Simulation summary

1. Cr3Hf4 (I4/mmm): optPBE-vdW magnetic moment per atom 0.37 μB per atom